{"compound": "amorphous SiN:H containing 20 at.% hydrogen (modeled as Si44N62H26)", "system": "one NH3 molecule, at one cell's lowest site, centred 2.24 Å from the nearest atom of the undisturbed glass, closest contact N to Si 1.83 Å", "method": "PBE0-D3(BJ) on r²SCAN+rVV10 geometries", "remark": "not checked against measurements; the glass is a bond-switching model; bonds of the glass change; for the intact gas, which may also react with the glass", "dissolution energy (referenced to the free gas, negative if favorable) [eV]": -1.18}
{"compound": "TaN", "space_group": "P-6m2", "system": "interstitial Cu", "method": "r2SCAN meta-GGA", "remark": "not checked against measurements", "dissolution energy of Cu, referenced to bulk Cu [eV]": 7.88}
{"compound": "amorphous sp²-BN", "system": "one Cl2 molecule, at one cell's lowest site, centred 3.02 Å from the nearest atom of the undisturbed glass, closest contact Cl to N 2.34 Å", "method": "PBE0-D3(BJ) on r²SCAN+rVV10 geometries", "remark": "not checked against measurements; the glass is a bond-switching model; for the intact gas, which may also react with the glass", "dissolution energy (referenced to the free gas, negative if favorable) [eV]": -0.51}
{"compound": "AuAl2", "space_group": "Fm-3m, No. 225", "system": "bound Cl–vacancy pair, with the vacancy on the Au site,, Cl next to 8 Al, including the vacancy's formation, Cl taken from Cl2 gas, removed Au referred to the pure element", "method": "r2SCAN meta-GGA", "remark": "not checked against measurements; it has a very soft mode at the vacancy, so its vibrations are rough", "solution energy E_sol including zero-point energy [eV]": 2.42}